One He atom in non-crystalline HfO2 (guest stationary in the most stable position of one cell, its centre 2.13 Å from the nearest atom of the empty glass, nearest guest–host pair He–O at 2.24 Å) was studied in r2SCAN+rVV10 (remark: a learned potential made the glass), where its guest harm. vib. freq. (highest, glass fixed) equals 570 1/cm, its 2nd highest harmonic frequency of the guest (host atoms fixed) equals 390 1/cm and its 3rd highest guest harmonic frequency in the frozen-host approximation equals 270 1/cm.

Si–N bond scission by N(CH3)4⁺/OH⁻ in water for the Si(OH)3-NH2 cluster model of silicon nitride (associative mechanism, 3 additional explicit waters, preformed etchant complex at 1 mol/L) was studied in PBE0-D3(BJ)/SMD//B3LYP-D4 (remark: this method missed its lab check), where its G_rel of the reactant complex (RC) at 25 °C, with the infinitely separated reactants set to zero equals -13.7 kJ/mol, its G(TS1) − G(separated reactants) for Si–O formation at 25 °C equals 40.5 kJ/mol, its ΔG of the first intermediate (adduct) vs. separated reactants at 25 °C equals 20.9 kJ/mol, its TS2 free energy referenced to the free reactants (H-transfer step, T = 25 °C) equals 23.5 kJ/mol, its free energy of intermediate 2 (an adduct) with respect to the isolated reactants at 25 °C equals 1.4 kJ/mol and its Gibbs free energy change for forming the third intermediate (adduct) from the isolated reactants at 25 °C equals -5.1 kJ/mol.

The point defect Ta_i in AlN (under the most favourable growth conditions for the dopant, Δμ_Ta = -0.18 eV relative to the elemental phase) was studied in r2SCAN with HSE06 band edges (remark: a lower state may be missing; not checked against measurements), where its formation energy at the VBM for charge state +2 equals 4.54 eV, its formation energy at the VBM for charge state +1 equals 8.17 eV, its formation energy at the VBM for charge state 0 equals 12.50 eV and its formation energy at the VBM for charge state -1 equals 17.42 eV.

Within transition-state theory on rev-vdW-DF2//r2SCAN+rVV10, the reaction Hf(NEtMe)4 → C12H31HfN4* + H* (by C-H scission, on the surface's metal atoms; Hf(NEtMe)4 = tetrakis(ethylmethylamido)hafnium) on bare TiN(100) (1.16 nm² cell, gas at 10 Pa) (remark: this method missed its lab check on sticking probabilities; crowded by its periodic images) is found to have an Arrhenius activation energy at 250 °C, relative to the adsorbed state of 1.02 eV, a log10 of the first-order rate constant for reaction of the adsorbed species, in s⁻¹, at 250 °C of 3.1, a log10 of the reverse rate constant in s⁻¹ at 250 °C of 8.6 and a log10 of the reaction probability per surface collision at 250 °C of -0.4.

Within rev-vdW-DF2//r2SCAN+rVV10, Si2H6 adsorbed on a-Al2O3 (7.2 OH/nm²) (1.11 nm² surface unit cell) (remark: not checked against measurements; includes a surface proton's move; one patch of a glass that a learned potential made; the slab has a lower form) is found to have a molecular ΔE_ads (negative for binding) of -0.57 eV.

Within PBEsol, randomly distributed N interstitials in hexagonal Ru (P63/mmc) (c = 6.2/100 per lattice site) is found to have an electronic density of states at the Fermi energy, N(E_F) of 0.80 states/(eV atom).

Within RPBE on rescaled rev-vdW-DF2 geometries, S in place of one Rh atom 0.7 Å below the stepped Rh(211) surface (S relaxes off the site) (remark: the same calculation in rev-vdW-DF2 missed its lab check on pure metals; metastable, as a structure with a displaced host atom lies over 1 eV lower) is found to have a substitution energy of S for Rh (S referenced to gas-phase H2S minus H2, Rh to solid Rh) of -0.47 eV.

Within PBE0-D3(BJ)//ωB97X-D3(BJ), the H⁻ + HCNH channel in DEA to gaseous CH2=NH (parent molecule: methanimine) (remark: not checked against measurements) is found to have a thermochemical threshold at 0 K of 3.34 eV.

The etch step (*Si)SiF3 + HF(g) → *SiH + SiF4(g) (HF breaking the last Si-Si back bond; once the site has reacted with 2 HF) on Si0.5Ge0.5(100)-(2×1), with one H on each dimer atom (at a site where one Si atom starts bonded to F at 1.58, F at 1.59, F at 1.59, Si at 2.33 Å, 1.22 nm² cell) was studied in RPBE//r2SCAN+rVV10 (remark: r2SCAN+rVV10 missed its lab check on barriers; one random arrangement of the alloy), where its reaction barrier with respect to the adsorbed reactant equals 1.63 eV, its E_TS relative to the separated reactants equals 1.60 eV and its reverse barrier height referenced to the adsorbed products equals 3.25 eV.

Experiment gives InP (F-43m) a defect level below the conduction band of 0.62 eV (for Ti, donor, Ti4+/Ti3+, temperature-dependent Hall effect). The point defect Ti_In in InP (lowest formation energy configuration for each q) was studied in DD-r2SCAN, where its E(1+/0) - E_VBM equals 0.73 eV, its pressure coefficient of the (+1/0) transition level relative to the valence band maximum equals 5 meV/GPa and its d[E_C − ε(+1/0)]/dP equals 83 meV/GPa.

A Cl atom (in ClH2OSi; bonded to Si; accepting an H bond from O) of the adsorbed product of the step O-SiHCl2* + H2O → O-SiHCl(OH)* + HCl (earlier: SiHCl3 binds at O-H and loses Cl as HCl) on a-SiO2 (4.1 OH/nm²) (coverage 0.69 × 10¹⁴ cm⁻²) was studied in PBEsol ΔSCF on r2SCAN+rVV10 geometries (remark: its lab check passed, but had no case like this; one small patch, and a learned potential made the glass; the surface is metastable, as it has a lower form; the product may have lower forms), where its binding energy E_b of the chlorine 2p3/2 level with respect to the vacuum level of the surface without adsorbates (calibrated to one measured line) equals 205.93 eV.

O interstitial in amorphous InGaZnO4 (cooling rate 270 K/ps) (at a site where it rests at charge 0 as a peroxide ion, with O bonded to Zn at 2.00 Å, In at 2.07 Å, Ga at 2.30 Å, and O bonded to Ga at 1.95 Å, In at 2.31 Å, In at 2.56 Å) was studied in HISS (remark: a learned potential made the glass; not checked against measurements, and a related check on crystals missed; a single hole may be bound too weakly; one site in one model), where its E_CBM - E(0/1−) equals 1.03 eV and its E(0/1−) - E_VBM equals 2.47 eV.

H_i in a-In-Ga-Zn-O (In:Ga:Zn = 1:1:4) (q = -1, H–Zn = 1.64 and 1.78 Å, nearest O at 2.49 Å from H) was studied in r2SCAN (remark: a learned potential made the glass; this method's wavenumbers just missed their lab check), where its highest-frequency H vibrational mode (harmonic) equals 1508 1/cm and its net atomic charge of H from Bader analysis equals -0.43 e.

a vacant O site near the interface of the HfO2/SiO2 stack on the (001) face of Si (0.1 Å into the amorphous HfO2 from interface 2, the first interface of SiO2 with HfO2, total charge 0, reaction: the O vacancy + H2 → 2 H on its cations) was studied in HISS (remark: one path at one site in one model; not checked against measurements), where its activation energy of the forward reaction equals 0.29 eV, its back-reaction barrier, E_b,rev equals 2.28 eV and its energy of reaction (final minus initial state) equals -2.00 eV.

the reaction CF3C(O)2CHC(O)CF(O)O* → CF3C(O)2CHC(O)CFO* + O* on Cu(111) was studied in r2SCAN+rVV10//rev-vdW-DF2 (remark: the same calculation in rev-vdW-DF2 missed its lab check), where its forward activation barrier from the adsorbed reactant equals 0.24 eV.

Within optB88-vdW//rev-vdW-DF2, the reaction cyclo[C(C)CCHCHCHCH]* → CCHCHCHCHCC* on Mo(110) (remark: not checked against measurements) is found to have a ΔE_rxn (species adsorbed separately) of -0.68 eV.

planar-constrained hexagonal h-Al0.67Sc0.33N with 2.08% of the cations replaced by Gd (zero stress, one Al31Sc16GdN48 special quasirandom structure (SQS)) was studied in r2SCAN+rVV10 (remark: not checked against measurements), where its relative energy with respect to the wurtzite phase equals 82.6 meV per formula unit.

Within r2SCAN+rVV10, the reaction AsH2C(CH3)3(g) → AsHC(CH3)3* + H* (dissociative adsorption) at facing atoms of two dimer rows (bare Si and bare Si) on clean Si(001)-(2×1) surface (2.36 nm² surface cell) (remark: a state with two lone dangling bonds may have a lower, spin-polarized form) is found to have a final-state As–Si bond length (new bond) of 2.38 angstrom and a final-state H–Si bond length (new bond) of 1.49 angstrom.

wurtzite-structure ZnO with 8.33% of its cation sites occupied by Cd (zero stress, one Zn44Cd4O48 special quasirandom structure (SQS), single-domain) was studied in HSE06 (remark: not checked against measurements), where its elastic stiffness constant C11 equals 204 GPa, its elastic stiffness constant C12 equals 118 GPa, its elastic stiffness constant C13 equals 103 GPa, its elastic stiffness constant C33 equals 207 GPa and its elastic stiffness constant C44 equals 40 GPa.

Within RPBE on rescaled r2SCAN geometries, a substrate-free layer, 1.78 nm thick, parallel to the (101) plane of tetragonal MoSi2 (I4/mmm) (18-atomic-layer slab, Si-terminated on both sides, unrelaxed spacing of 0.99 Å to the subsurface Mo layer) (remark: not checked against measurements) is found to have an E − E_bulk per atom at 0 K of 0.194 eV/atom and a (E − E_bulk)/A at 0 K (A the nominal surface area) of 2.04 J m⁻².

the gas-phase reaction Al(N(CH3)2)2(hfac) → Al(CH3NCH2)(hfac) + HN(CH3)2 (hfac: hexafluoroacetylacetonate) was studied in ωB97M(2)//PBE0-D3(BJ) (remark: not checked against measurements), where its ΔH_r(T = 298 K) equals 298.0 kJ/mol.

the third intermediate in the aqueous cleavage of the Si-O bond of Si(OSiH3)(OH)2-OSiH3 (a cluster model of SiO2) by water (3 further explicit waters, in pure water, associative path; at this point: adduct) was studied in B3LYP-D4/C-PCM, where its Si-O bond distance (bond to the leaving group) equals 1.942 angstrom.

The point defect Fe_Si in 4H-SiC (P63mc) (4H, Si(h) site, charge state -1, 5 unpaired electrons, free-carrier scattering neglected, defect concentration 1×10²⁰ cm⁻³) was studied in HSE06 (partly with r2SCAN force constants) + T-matrix and Boltzmann transport (remark: the same calculation in r2SCAN missed its lab check on dopants that give free carriers; the defect's scattering is probably a little low; leaves out scattering by the defect's spin or reorientation), where its 300 K lattice thermal conductivity k_⊥c equals 252 W m-1 K-1 and its κ_L ∥ c at 300 K equals 222 W m-1 K-1.

Within scalar-relativistic r2SCAN, the isolated neutral Ga–Lu diatomic system (lowest electronic state found, unrestricted calculation) is found to have a ⟨S²⟩ at 1.4 Å of 0.00, a ⟨S²⟩ at 1.5 Å of 2.02, a ⟨S²⟩ at 1.6 Å of 2.02, a ⟨S²⟩ at 1.8 Å of 2.02, a ⟨S²⟩ at 2 Å of 2.27 and a ⟨S²⟩ at 2.2 Å of 2.23.

The point defect F_C in cubic C (Fd-3m) (best-case growth conditions for incorporation, μ_F = -2.54 eV and μ_C = 0.12 eV with the elemental standard states as zero) was studied in r2SCAN with HSE06 band edges (remark: not checked against measurements), where its formation energy at the VBM for charge state 0 equals 9.38 eV, its formation energy at the VBM for charge state -1 equals 13.01 eV and its defect formation energy E^f for a mid-gap Fermi level equals 9.38 eV.

Within PBEsol, a rock-salt MgO supercell with 2 of its 16 Mg atoms replaced by Be (one quasi-random cell, (111) film at 0% biaxial strain, space group Cm, pseudocubic axes a ≤ b ≤ c) (remark: not checked against measurements) is found to have a unit-cell dimension a of 4.185 angstrom, a unit-cell edge length b of 4.185 angstrom, a c-axis length of 4.199 angstrom, a V_cell/Z of 18.38 Å^3 and a max(abs(α − 90°), abs(β − 90°), abs(γ − 90°)) of 0.6 degrees.

the gas-phase dissociative ionization e⁻ + GaF3(NHMe2) → GaF2(NHMe2) + F⁺ + 2 e⁻ was studied in r2SCAN-D4//ωB97X-D3(BJ) (remark: not checked against measurements), where its thermochemical threshold at 0 K equals 23.12 eV.

Within HSE06+rVV10 on r2SCAN+rVV10 geometries, lone tantalum atom on a free-standing one-layer 1T-PtS2 membrane with one missing S atom in the top face (adsorbed from above, 47-atom sheet supercell) is found to have an E_HOMO vs. vacuum level on the side with the atom of -6.13 eV and a LUMO energy relative to the vacuum level on the atom's side of -5.13 eV.

Within ωB97M-V/SMD//B3LYP-D4, the 2nd intermediate in Si-Ge cleavage with HF2⁻(aq) as the etching species and the SiH3-GeH3 cluster standing in for SiGe (3 further explicit waters, etchant at 1 mol/L, associative path; at this point: with the bond broken and a new group on the center) is found to have a charge of the central Si in Knizia's intrinsic atomic orbital scheme of 1.08 e, a leaving-germanium IAO charge of -0.39 e and a WBI of the newly formed Si–F bond of 0.56.

Within HSE06 on r2SCAN geometries, an O atom (neighbours Zn at 1.96 Å (which has 4 O), Zn at 1.98 Å (4 O), Zn at 1.99 Å (3 O), Zn at 2.09 Å (4 O); 3.19 Å from the defect) at an O vacancy holding one H (charge 0; as H on metal; the missing O was bonded to 5 Zn; nearest metals Zn at 2.0 Å, Zn at 2.2 Å, Zn at 2.2 Å, Zn at 2.4 Å and Zn at 2.4 Å) in amorphous Ga-Zn oxide (Ga:Zn = 1:5) (remark: a learned potential made the glass; it may ionize in a larger cell; this form is never the stable one in HSE06) is found to have an integrated s spin density within the atom's PAW sphere of 0.005 electrons and a p-projected spin density integrated over the atomic PAW sphere of 0.025 electrons.

HfAl (Cmcm) (0.2 at.% excess Al) was studied in RPBE + transition-state theory with r2SCAN vibrations (remark: the same calculation in r2SCAN missed its lab check on diffusion in compounds; a lower path may exist), where its activation energy for net-transport (not tracer) diffusion of Al along the b axis at 300 °C equals 3.86 eV, its base-10 logarithm of the net-transport diffusion coefficient of aluminum along [010], as distinct from its tracer value, in cm²/s at 100 °C equals -53.2, its base-10 logarithm of the net-transport diffusion coefficient of aluminum along [010], as distinct from its tracer value, in cm²/s at 300 °C equals -35.0 and its base-10 logarithm of the net-transport diffusion coefficient of aluminum along [010], as distinct from its tracer value, in cm²/s at 400 °C equals -30.0.

The point defect N_i in orthorhombic GeAsSe (Pnna) was studied in HSE06 (remark: a lower state may be missing; this method missed its lab check on levels), where its emission FWHM at 300 K for hole capture in charge state -1 equals 0.29 eV.